According to r²SCAN, Au8Sb (I4/mmm) has a formation energy of 0.06 eV/atom.
At the r²SCAN+SOC level, a substitutional Zn impurity at the Mg site in Mg$_{2}$HfPd$_{9}$ (P4/mmm) (1 in every 4 substituted) shows a density of states within about 0.4 eV of the Fermi level of 0.737 states/eV per atom.